rhombohedral Li3Na2FrP2 (No. 166)
functional: DFT-PBEsol
calculated band-gap energy: 0.8 eV

rhombohedral V3N2 (No. 167), neutral N_i defect, V-rich limit, 40-atom supercell
functional: DFT-r2SCAN
formation energy: 2.2 eV

monoclinic Al2Ni5Ge (No. 12), Ga_Ge defect, sublattice concentration 1/4
functional: PET-OMat-S (machine-learned potential)
substitutional energy: -0.3 eV

tetragonal In5Ag (No. 140), Pb_In defect (9-fold site), sublattice concentration 1/20
functional: DFT-PBEsol
remark: doubtful
substitutional energy: 0.2 eV

(001)-oriented orthorhombic InMgSr3 surface (No. 63), film 5.8 angstroms in thickness
functional: HISS
calculated band-gap energy: 0.0 eV

monoclinic ordered NbAs0.25P0.75 (No. 7), neutral As_P defect (site 1 of 3), 32-atom host supercell, chemical potentials taken from the elemental phases
functional: DFT-PBEsol
formation energy: 0.8 eV

tetragonal SnNi2Pu2 (No. 127)
functional: DFT-r2SCAN
remark: not the ground state
average volume per atom: 20 Å3/atom

orthorhombic PdCs2Te2 (No. 71)
functional: DFT-HSE06
average volume per atom: 39 Å3/atom